According to hybrid DFT (HSE06), the (010) surface of Sc3Ga2N5 (Immm) (8.9 Å film) has an average distance from each atom to its closest neighbor of 2.138 Å, a separation of the film's two opposite outermost atomic planes of 6.728 Å and a closest atom–atom distance of 2.100 Å.
According to DFT (r2SCAN), Hf$_{2}$ZrTiIr$_{8}$Zn$_{4}$ (Imm2) has an average nearest-neighbor distance around Zr (CN = 8) of 2.755 Å.
At the hybrid DFT (HSE06) level, silver bismuth selenide (Ag$_{3}$BiSe$_{4}$) (I$\bar{4}$2m) shows a density of states within about 0.4 eV of the Fermi energy of 0.169 states/eV per atom.
At the DFT (PBEsol) level, Cs2BaCd2S4 (C2/m) (remark: doubtful) shows a hole effective mass (harmonic mean over directions) of 1.549 m0.
According to r2SCAN+SOC, the (100) face of scandium zirconium sulfide (ScZrS) (P4/nmm) (3.6 Å thin film) (remark: doubtful: it includes the strain energy of another functional's geometry) has a surface energy σ of 1.43 J m⁻².
According to DFT (PBEsol), a Pt substitutional on Cu (9-fold site) in Sc-Cu-Sn compound Sc$_{3}$Cu$_{4}$Sn$_{2}$ (P31m) (substitution level 1/12) has a density of states within about 0.4 eV of the Fermi energy of 0.606 states/eV per atom.
At the DFT (PBEsol) level, a P substitutional on Ru in rutile-type RuO$_{2}$ (12.5% P doping) shows a density of states within about 0.4 eV of the Fermi energy of 0.635 states/eV per atom.
At the HISS level, the (110) face of Mg-Zn-Al compound Mg$_{3}$ZnAl (C2/m) (4.2 Å thin film) (remark: doubtful) shows a density of states within about 0.2 eV of the Fermi energy of 0.531 states/eV per atom.